r2SCAN meta-GGA run on amorphous oxide with a metal composition of In:Ga:Zn = 1:3:2, O atom (bonded to 1 Ga and 3 Zn; 2.88 Å from the defect) at an O vacancy with one H 2.6 Å away (charge -1; as H on metal; the missing O was bonded to 1 Ga and 3 Zn; the metals nearest to the vacant site are Ga at 1.5 Å, Zn at 1.7 Å, Zn at 1.8 Å, Zn at 3.0 Å and Ga at 3.3 Å) (remark: such values missed their lab check; a learned potential made the glass; metals trap two of the electrons, and in HSE06 such forms are almost never as stable as charge +1) finished: quadrupole coupling C_Q of ¹⁷O = 4.00 MHz, field-gradient asymmetry η = 0.77
HSE06 on r2SCAN geometries run on amorphous InZnO_x (In/Zn = 1/5), O atom (bonded to 1 In and 3 Zn; 3.19 Å from the defect) at an O vacancy (charge 0; the missing O was bonded to 1 In and 3 Zn; nearest metals Zn at 1.5 Å, Zn at 2.0 Å, Zn at 2.4 Å, In at 2.5 Å and Zn at 3.1 Å) (remark: such values missed their lab check; a learned potential made the glass) finished: quadrupole coupling C_Q of ¹⁷O = 1.69 MHz